Simulation summary

formula; space group; system; theory; remark; result; measured
SrGaPO; P63mc; -; r2SCAN; signs depend on the cell's orientation; "linear EO (Pockels) coefficient r33 2.12 pm/V; linear EO (Pockels) coefficient r51 0.72 pm/V; linear EO (Pockels) coefficient r13 0.70 pm/V"; -
Rb2Sr(SeO4)2; R-3m, rhombohedral; -; r2SCAN; "has imaginary modes; without LO-TO splitting"; highest Γ-point phonon frequency 905 cm-1; -
Pb2OF2; P42/nmc, tetragonal; -; r2SCAN; -; "average Pb vibrational frequency ω_av 86 cm-1; average O vibrational frequency ω_av 361 cm-1; average F vibrational frequency ω_av 179 cm-1"; -
Cu2SO4; Fddd; holes; HSE06 with spin–orbit coupling; -; "maximum PF/τ at room temperature 19 ×10¹⁰ W/(m K² s); maximum PF/τ at 600 K 32 ×10¹⁰ W/(m K² s); maximum PF/τ at 900 K 37 ×10¹⁰ W/(m K² s)"; -
Ca5SeS4; C2/m, monoclinic; -; r2SCAN; -; "centre of the most intense infrared absorption band 223 cm-1; integrated molar absorption coefficient of the strongest IR band 1175 km/mol; total infrared intensity 4190 km/mol; largest ω_LO among the polar modes 338 cm-1"; -
ZrCuSiP; P4/nmm, tetragonal; -; r2SCAN; -; "λ_e-ph 0.16; share of the total EPC constant due to the three lowest-frequency phonon branches 8 %; superconducting transition temperature 0.00 K; anisotropic T_c 0.00 K; phonon-enhanced Sommerfeld coefficient 1.5 mJ/(K² mol of formula units); total density of states at E_F (spin up + spin down) 0.14 per eV per atom"; -
CaCuBi; P63/mmc, hexagonal; -; r2SCAN+rVV10; -; "percent change in lattice parameter a per 1% change in volume 0.18; per cent change in c-axis length for a unit-cell volume change of 1 per cent 0.63"; -
La2ZnTi3O10; I-4m2; -; r2SCAN; signs depend on the cell's orientation; "electronic contribution to the electro-optic coefficient r13 -0.05 pm/V; electronic contribution to the electro-optic coefficient r51 -0.06 pm/V"; -
Lu3Y13O24; C2, monoclinic; -; r2SCAN; -; "upper bound on the polarization switching barrier 163 meV per atom; polar double-well depth (upper bound) 163 meV per atom; ideal polarisation reversal field (upper limit) 64.5 MV/cm; nonpolar reference energy per atom above the polar state 163 meV per atom"; -
HfPdAs; P-62m, hexagonal; -; PBEsol with spin–orbit coupling; -; "Drude plasma frequency 2.7 eV; root-mean-square Fermi velocity 0.32 ×10⁶ m/s; total density of states at E_F (spin up + spin down) 0.46 per eV per atom; λ_e-ph 0.56; electron–phonon transport coupling constant λ_tr 0.57; phonon energy at 50% of the integrated transport EPC strength λ_tr 11 meV"; -
Cs2PtC2; P-3m1, trigonal; electrons as charge carriers; r2SCAN with spin–orbit coupling; The undoped crystal's own electrons and holes change the coefficient by 10 μV/K or more up to 10¹⁸ per cm³ at 900 K, and the second set's often at heavier doping and lower temperature too. Those values hang on the gap, and on giving electrons and holes the same relaxation time. r2SCAN usually makes a gap too narrow. HSE06 gives these bands a gap of 1.53 eV; "thermopower S with 1e+18 carriers/cm³ at room temperature -417 uV/K; thermopower S with 1e+19 carriers/cm³ at room temperature -226 uV/K; thermopower S with 1e+20 carriers/cm³ at room temperature -87 uV/K; thermopower S with 1e+21 carriers/cm³ at room temperature -53 uV/K"; -
AgBi2Se3Cl; P21/m, monoclinic; electrons as charge carriers; r2SCAN with spin–orbit coupling; The undoped crystal's own electrons and holes change the coefficient by 10 μV/K or more up to 10¹⁸ per cm³ at 600 K and up to 10¹⁹ at 900 K, and the second set's often at heavier doping and lower temperature too. Those values, of which some even have their sign reversed, hang on the gap, and on giving electrons and holes the same relaxation time. r2SCAN usually makes a gap too narrow. HSE06 gives these bands a gap of 0.81 eV; peak thermoelectric power factor per relaxation time at room temperature for a thermopower magnitude of 100 μV/K or more 7.2 ×10¹⁰ W/(m K² s); -
zinc monoxide (ZnO); R3m, rhombohedral; -; r2SCAN; -; "highest lattice vibrational frequency 563 cm-1; highest Γ-point LO phonon wavenumber 563 cm-1; mean phonon frequency 318 cm-1; T_D derived from the average phonon frequency 611 K; largest phonon DOS gap 117 cm-1; zero-point energy (ZPE) 59.2 meV per atom"; ZnO (wurtzite, P63mc): zone-centre LO phonon = 590 cm⁻¹, Debye temperature = 416 K (calorimetric, low-temperature limit)
AgCd2AlO4; I-42m, tetragonal; -; r2SCAN; without LO-TO splitting; highest Γ-point phonon frequency 711 cm-1; -
FeMo2S4; C2/c, monoclinic; -; HSE06; -; "high-frequency relative permittivity 14.0; optical index n 3.74; optical birefringence 1.120; R (below E_g) 0.335; optical polarizability 22.4 Å³ per formula unit"; -
GaAl2P3; Cc, monoclinic; -; r2SCAN; -; "average on-site IFC (Ga) 166 N/m; average on-site IFC (Al) 182 N/m; average on-site IFC (P) 201 N/m"; -